{"formula": "HfO₂:Sn (Pca2₁, Sn on 3.12% of cation sites)", "case": "stress-free, one quasi-random Hf31SnO64 cell", "xc": "r2SCAN+rVV10", "calculated density [g/cm³]": 10.464, "effective polar-mode frequency [cm-1]": 311}